First-principles data

rev-vdW-DF2 run on atomic O adsorbed on Ru(0001) precovered with 1.9 chd per nm², 1.59 nm² cell, chd: 1,3-cyclohexadiene finished: d(O_ads–Ru_surf), shortest = 2.00 Å